Simulation summary

Formula & Symmetry & Method & Atomic volume [Å3/atom] \\
\hline
Zr$_6$RuRh & I4/mmm & PET-OMat-S (machine-learned potential) & 20 \\